Simulation summary

With PBE0-D3(BJ), we obtain for the gas-phase reaction Sr(acac)2 → Sr(acac) + acac (acac: acetylacetonato) (remark: not checked against measurements) a ΔH_diss(298 K) of the bond of 477.9 kJ/mol and a ΔrS(298 K, 1 bar) of 199 J/(mol K).

With ωB97M(2)//PBE0-D3(BJ), we obtain for the gas-phase reaction W(OiPr)5 → W(OiPr)4 + OiPr (remark: not checked against measurements) a ΔH_diss(298 K) of the bond of 330.9 kJ/mol.

With ωB97M-V//PBE0-D3(BJ), we obtain for the gas-phase reaction GeF4(SMe2) → GeF4 + Me2S (remark: not checked against measurements) a ΔH_diss(298 K) of the bond of 43.9 kJ/mol, a G(products) − G(reactants) at 298 K and 1 bar of 0.0 kJ/mol, a G(products) − G(reactants) at 500 K and 1 bar of -31 kJ/mol and a G(products) − G(reactants) at 700 K and 1 bar of -61 kJ/mol.

Calculations on the gas-phase reaction PtCl2(PMe3)2 → PtCl2(PMe3) + PMe3 with PBE0-D3(BJ) (remark: not checked against measurements) yield a ΔH_diss(298 K) of the bond of 213.6 kJ/mol and a ΔrS(298 K, 1 bar) of 183 J/(mol K).

Calculations on the gas-phase reaction SiH3(OiPr) → SiH3 + OiPr with ωB97M-V//PBE0-D3(BJ) (remark: not checked against measurements) yield a ΔH_diss(298 K) of the bond of 465.0 kJ/mol, a G(products) − G(reactants) at 298 K and 1 bar of 418 kJ/mol, a G(products) − G(reactants) at 500 K and 1 bar of 384 kJ/mol and a G(products) − G(reactants) at 700 K and 1 bar of 351 kJ/mol.

With ωB97M-V//PBE0-D3(BJ), we obtain for the gas-phase reaction Zr(NEtMe)(OMe)3 → Zr(OMe)3 + NEtMe (remark: not checked against measurements) a ΔH_diss(298 K) of the bond of 353.8 kJ/mol, a G(products) − G(reactants) at 298 K and 1 bar of 293 kJ/mol, a G(products) − G(reactants) at 500 K and 1 bar of 250 kJ/mol and a G(products) − G(reactants) at 700 K and 1 bar of 207 kJ/mol.

Calculations on the gas-phase reaction TeCl2 → TeCl + Cl with ωB97M(2)//PBE0-D3(BJ) (remark: spin-orbit coupling is treated only roughly) yield a ΔH_diss(298 K) of the bond of 247.4 kJ/mol.

With ωB97M-V//PBE0-D3(BJ), we obtain for the gas-phase reaction TeMe(NHtBu) → TeMe + NHtBu (remark: not checked against measurements; spin-orbit coupling is treated only roughly) a ΔH_diss(298 K) of the bond of 196.2 kJ/mol, a G(products) − G(reactants) at 298 K and 1 bar of 145 kJ/mol, a G(products) − G(reactants) at 500 K and 1 bar of 108 kJ/mol and a G(products) − G(reactants) at 700 K and 1 bar of 71 kJ/mol.

With PBE0-D3(BJ), we obtain for the gas-phase reaction SiMe4 → SiMe3 + Me a ΔH_diss(298 K) of the bond of 372.7 kJ/mol and a ΔrS(298 K, 1 bar) of 175 J/(mol K).

With r2SCAN-D4//PBE0-D3(BJ), we obtain for the gas-phase reaction ScCp2(iBu) → ScCp2 + iBu (remark: not checked against measurements) a ΔH_diss(298 K) of the bond of 237.6 kJ/mol.

With r2SCAN-D4//PBE0-D3(BJ), we obtain for the gas-phase reaction W(C2Me2)(CO)5 → W(C2Me2)(CO)4 + CO (C2Me2: 2-butyne) (remark: this method missed its lab check) a ΔH_diss(298 K) of the bond of 95.1 kJ/mol.

Calculations on the gas-phase reaction SiH3(NMe2) → SiH2(NMe2) + H with ωB97M-V//PBE0-D3(BJ) yield a ΔH_diss(298 K) of the bond of 374.4 kJ/mol, a G(products) − G(reactants) at 298 K and 1 bar of 340 kJ/mol, a G(products) − G(reactants) at 500 K and 1 bar of 316 kJ/mol and a G(products) − G(reactants) at 700 K and 1 bar of 290 kJ/mol.

Calculations on the gas-phase reaction BiH2(OH) → BiH2 + OH with ωB97M(2)//PBE0-D3(BJ) (remark: not checked against measurements) yield a ΔH_diss(298 K) of the bond of 283.6 kJ/mol.

With ωB97M(2)//PBE0-D3(BJ), we obtain for the gas-phase reaction YCp2(CF3) → YCp2 + CF3 (remark: not checked against measurements) a ΔH_diss(298 K) of the bond of 364.6 kJ/mol.

Calculations on the gas-phase reaction ZrCl3(NEt2) → ZrCl2(NEt2) + Cl with r2SCAN-D4//PBE0-D3(BJ) (remark: not checked against measurements) yield a ΔH_diss(298 K) of the bond of 490.6 kJ/mol.

With r2SCAN-D4//PBE0-D3(BJ), we obtain for the gas-phase reaction InMe2(SiCl3) → InMe2 + SiCl3 (remark: not checked against measurements) a ΔH_diss(298 K) of the bond of 247.2 kJ/mol.

Calculations on the gas-phase reaction WCl5Br → WCl5 + Br with ωB97M-V//PBE0-D3(BJ) (remark: unsure, as CCSD(T) disagrees; spin-orbit coupling is treated only roughly) yield a ΔH_diss(298 K) of the bond of 105.1 kJ/mol, a G(products) − G(reactants) at 298 K and 1 bar of 63 kJ/mol, a G(products) − G(reactants) at 500 K and 1 bar of 34 kJ/mol and a G(products) − G(reactants) at 700 K and 1 bar of 6 kJ/mol.

With PBE0-D3(BJ), we obtain for the gas-phase reaction Fe(iPrCp)2 → Fe(iPrCp) + iPrCp (remark: not checked against measurements; a ground state's spin is unsure) a ΔH_diss(298 K) of the bond of 385.3 kJ/mol and a ΔrS(298 K, 1 bar) of 266 J/(mol K).

With ωB97M(2)//PBE0-D3(BJ), we obtain for the gas-phase reaction WCl4 → WCl3 + Cl a ΔH_diss(298 K) of the bond of 368.0 kJ/mol.

Calculations on the gas-phase reaction Li(OtBu) → Li + OtBu with PBE0-D3(BJ) (remark: not checked against measurements) yield a ΔH_diss(298 K) of the bond of 355.4 kJ/mol and a ΔrS(298 K, 1 bar) of 125 J/(mol K).

With CCSD(T)//PBE0-D3(BJ), we obtain for the gas-phase reaction Zn(acac)2(AsH3) → Zn(acac)2 + AsH3 (acac: acetylacetonato) (remark: not checked against measurements; a ligand is only loosely held) a ΔH_diss(298 K) of the bond of 13.5 kJ/mol.

Calculations on the gas-phase reaction ZnCl(OiPr) → Zn(OiPr) + Cl with PBE0-D3(BJ) yield a ΔH_diss(298 K) of the bond of 431.7 kJ/mol and a ΔrS(298 K, 1 bar) of 132 J/(mol K).

Calculations on the gas-phase reaction W(O)Me4 → W(O)Me3 + Me with r2SCAN-D4//PBE0-D3(BJ) yield a ΔH_diss(298 K) of the bond of 177.6 kJ/mol.

Calculations on the gas-phase reaction SnH3(OMe) → SnH3 + OMe with ωB97M-V//PBE0-D3(BJ) (remark: not checked against measurements) yield a ΔH_diss(298 K) of the bond of 314.4 kJ/mol, a G(products) − G(reactants) at 298 K and 1 bar of 269 kJ/mol, a G(products) − G(reactants) at 500 K and 1 bar of 238 kJ/mol and a G(products) − G(reactants) at 700 K and 1 bar of 207 kJ/mol.

With r2SCAN-D4//PBE0-D3(BJ), we obtain for the gas-phase reaction PMe2(vinyl) → PMe2 + vinyl (remark: not checked against measurements) a ΔH_diss(298 K) of the bond of 320.9 kJ/mol.

With ωB97M(2)//PBE0-D3(BJ), we obtain for the gas-phase reaction GeHBr3 → GeBr3 + H a ΔH_diss(298 K) of the bond of 319.3 kJ/mol.

Calculations on the gas-phase reaction TeMe(SH) → TeMe + SH with ωB97M-V//PBE0-D3(BJ) in PySCF (remark: not checked against measurements; spin-orbit coupling is treated only roughly) yield a ΔH_diss(298 K) of the bond of 214.4 kJ/mol.

Calculations on the gas-phase reaction TiCl3(iPr-amd) → TiCl3 + iPr-amd (iPr-amd: N,N'-diisopropylacetamidinato) with ωB97M-V//PBE0-D3(BJ) (remark: not checked against measurements; unsure, as CCSD(T) disagrees) yield a ΔH_diss(298 K) of the bond of 325.6 kJ/mol, a G(products) − G(reactants) at 298 K and 1 bar of 265 kJ/mol, a G(products) − G(reactants) at 500 K and 1 bar of 223 kJ/mol and a G(products) − G(reactants) at 700 K and 1 bar of 182 kJ/mol.

Calculations on the gas-phase reaction Cu(hfac)(vtms) → Cu(vtms) + hfac (hfac: hexafluoroacetylacetonato, vtms: vinyltrimethylsilane) with CCSD(T)//PBE0-D3(BJ) (remark: not checked against measurements) yield a ΔH_diss(298 K) of the bond of 522.6 kJ/mol.

Calculations on the gas-phase reaction TeH(CF3) → TeH + CF3 with ωB97M(2)//PBE0-D3(BJ) (remark: spin-orbit coupling is treated only roughly) yield a ΔH_diss(298 K) of the bond of 216.1 kJ/mol.

With CCSD(T)//PBE0-D3(BJ), we obtain for the gas-phase reaction Al(OtBu)3 → Al(OtBu)2 + OtBu (remark: not checked against measurements) a ΔH_diss(298 K) of the bond of 498.8 kJ/mol.

With r2SCAN-D4//PBE0-D3(BJ), we obtain for the gas-phase reaction GeH3(SiH3) → GeH3 + SiH3 a ΔH_diss(298 K) of the bond of 287.0 kJ/mol.